transition-state theory on r2SCAN+rVV10 (no better than guessing on published processes) run on clean Cu(111) vs. amorphous HfO2 with 6.7 OH/nm², initial uptake of tetrakis(tert-butoxo)hafnium after the inhibitor pyridine (100 Pa; a layer with a one-molecule gap in each cell wherever it stays), precursor at 10 Pa (remark: this method missed its lab check on sticking probabilities; first steps on ideal surfaces, not a film's selectivity; one patch of a glass that a learned potential made; the limits are for a further step that takes 1 s or no time; this approach missed its lab check on selectivity; uptake on Cu(111) is rough) finished: lower limit of the common logarithm of the Cu(111)-to-HfO2 uptake-rate ratio at 350 °C = -3.9, upper limit of the common logarithm of the uptake rate on Cu(111) divided by that on HfO2, 350 °C = -0.2